* Cs3Ag3Bi2 (R-3m): r²SCAN K_0 16 GPa
* Th5Tc3 (P63/mcm), (11-22) surface: GGA-PBEsol work function φ 3.2 eV
* rhombohedral Fe₂Co₂Ge (R3̄m): r²SCAN magnetic moment per atom 1.6 μB/atom
* trigonal Y₂ScN₃ (P3̄m1), interstitial Ag atom: the study of a defect (r2SCAN, against HSE06's band edges) energy of formation of the defect with the Fermi energy at the gap centre, in the growth limit that favours it 5.46 eV, interstitial formation energy at mid-gap (elemental reference) 5.46 eV
* BaDy2Te4 (Pnma): HSE (remark: 4f levels left out) calculated direct band gap 1.41 eV, calculated band gap in the presence of spin-orbit coupling 1.18 eV
* MnRuGe (P-62m): r²SCAN calculated band gap 0.0 eV
* orthorhombic Ba₂Sc₂O₅ (Pbam), neutral vacant Sc site: r²SCAN change in total supercell magnetisation on introducing a vacancy 1 μ_B
* orthorhombic Cs₁₀BiAsS₈Cl₄ (Imm2), (1 0 0) surface: r²SCAN specific surface energy 0.2 J m⁻²
* triclinic LiGaMo₂O₈ (P1̄): r2SCAN+rVV10 formation energy from the elements -2.2 eV/atom
* tetragonal Hg₄TeSeS₂ (I4̄): r2SCAN+rVV10 magnetic moment per atom 0.0 μB/atom
* Zr6Rh7Al16 (Fm-3m), (111) surface: r²SCAN meta-GGA (r2SCAN) adsorption energy for *H -1.431 eV, ΔE_ads(CO) at the r²SCAN level -3.16 eV, r2SCAN adsorption energy of H relative to that of CO 1.73 eV
* Li4Tb3Sn4 (Immm): RPBE (remark: −0.96 eV on another face) ΔE_N (RPBE) -0.37 eV
* triclinic LaSc₇Cr₈Te₈O₄₈ (P1̄): r2SCAN+U elastic shear modulus 88 GPa, modulus of elasticity 226 GPa
* orthorhombic InGaO₂ (Pbca): r²SCAN (remark: without LO-TO splitting) highest Γ-point phonon frequency 797 cm-1
* monoclinic SbAs₃Te₆ (P2₁/m), (2 0 1) surface: r2SCAN+rVV10 ionization potential 4.9 eV
* triclinic Bi₁₇In₆AlO₃₆ (P1): r2SCANh calculated direct band gap 3.12 eV, calculated band gap in the presence of spin-orbit coupling 2.81 eV, D_calc 8.28 g/cc